Simulation summary

- Y_i in amorphous La2O3, charge state q = +3, lowest-energy site per supercell, averaged over supercells: r²SCAN (remark: this method missed its lab check; a learned potential made the glass) shortest Y–X distance (X = any atom) 2.20 angstrom
- extra yttrium atom in organosilicate glass (SiCOH) in which every Si bears one methyl group, charge state q = +2, lowest-energy site per supercell, averaged over supercells: r²SCAN (remark: this method missed its lab check; the glass is a bond-switching model) shortest Y–X distance (X = any atom) 2.32 angstrom